| Crystal | Space group | Functional | Result |
|---|---|---|---|
| F5GeRb | P4/mmm | r²SCAN shifted to the HSE06 gap | E_onset (direct absorption, α = 1/μm) 8.46 eV; calculated offset of the absorption onset above the band gap 0.77 eV; E_onset (direct absorption, α = 10/μm) 9.03 eV; linear absorption coefficient (direct transitions, 589 nm) 0.00 per μm; ideal solar cell efficiency for a 0.5 μm thick absorber with direct absorption only 0.0 % |
| CuMg3O4 | Cmmm | r²SCAN+U | largest local spin moment inside an integration sphere 0.71 μ_B |